Simulation summary

1. La3B2 (P4/mbm): r2SCAN meta-GGA average volume per atom 25 Å3/atom
2. OsInO4 (P-421m): r2SCAN meta-GGA average volume per atom 12 Å3/atom
3. TiYN2 (P3): r2SCAN meta-GGA average volume per atom 12 Å3/atom
4. Mo3BN5 (Cm): r2SCAN meta-GGA average volume per atom 11 Å3/atom
5. Be6Zr4Sc2Si3B3 (P-62m): r2SCAN meta-GGA average volume per atom 13 Å3/atom
6. TiRuO4 (Cmmm): r2SCAN meta-GGA average volume per atom 11 Å3/atom
7. Ni2Cu2BaF12 (Pn-3): r2SCAN+U average volume per atom 14 Å3/atom
8. arsenic nitride (AsN) (P213): r2SCAN meta-GGA average volume per atom 14 Å3/atom
9. BaYAuSe3 (Cmcm): r2SCAN+rVV10 average volume per atom 26 Å3/atom
10. La2Re3O9 (Imma): HSE06 hybrid DFT average volume per atom 13 Å3/atom
11. In5Se (P321), ISPIN = 1: r2SCAN+rVV10 average volume per atom 27 Å3/atom
12. In3Fe2MnO9 (Cmcm): r2SCAN+U average volume per atom 12 Å3/atom